First-principles data

cyclo[C(C)CHCHCHCH] adsorbed on Ir(211); rev-vdW-DF2; smallest bond length between C of the adsorbate and Ir of the surface: 1.99 Å; d_max(C-C) within the adsorbate: 1.48 Å